DFT results

r2SCAN meta-GGA predicts that a thin (001)-oriented layer of Ag2In (~12 Å thick ({0001} of the parent hexagonal lattice)) has an electron work function of 4.31 eV.
r2SCAN meta-GGA predicts that the (10-10) surface of RhPt2Zn [R-3m] (film 7.9 angstroms in thickness) has an electron work function of 4.97 eV.
DFT (PBEsol) predicts that the (110) surface of MnRhTe [F-43m] (film 4.3 angstroms in thickness) has an electron work function of 4.36 eV.
r2SCAN+SOC predicts that the (010) surface of TiAlNb2C4 [C2/m] (film 4.6 angstroms in thickness) has an electron work function of 4.27 eV.
HISS predicts that the (11-20) surface of RuCo2Ni2Al5 [Cm] (film 6.1 angstroms in thickness) has an electron work function of 4.86 eV.
r2SCAN+rVV10 gives the (100) surface of NbCoP [Pnma] (film 9.1 angstroms in thickness) an electron work function of 4.80 eV.
HSE06+D3(BJ) gives a 2D sheet of Au2SbF8 [C2/m] (layer count 1) (remark: doubtful: the k-mesh, or the interpolation on it, may be too coarse) an electron work function of 8.28 eV.
DFT-LDA predicts that a thin (110)-oriented layer of ZrRhCuIn (~9 Å thick, outermost Cu replaced by Au) has an electron work function of 4.11 eV.
DFT (PBEsol) gives the (110) surface of Ti5Ru4Rh [P4/mmm] (film 6.5 angstroms in thickness) an electron work function of 4.62 eV.
DFT (PBEsol) gives the (001) surface of HfTa5W6 [Immm] (film 20.5 angstroms in thickness) an electron work function of 4.89 eV.
HSE06 hybrid DFT gives the (001) surface of Ti5TaRu6 [Immm] (19.5 Å film) an electron work function of 4.54 eV.
HSE06 hybrid DFT predicts that the (11-20) surface of Mg2Pd3Sb [P-3m1] (film 6.8 angstroms in thickness) has an electron work function of 4.36 eV.